DFT results

With WC, we obtain for Hf2N2S (space group I4/mmm) a calculated energy band gap of 1.46 eV. Measurements on unstrained NbS2Cl2 (C2/m) find a band gap of 1.89 eV (single crystal, 298 K, indirect, optical absorption). With HSE06+D3(BJ), we obtain for NbS2Cl2 (space group C2/m) (using the NbSe2Cl2 cell parameters) a calculated energy band gap of 2.41 eV.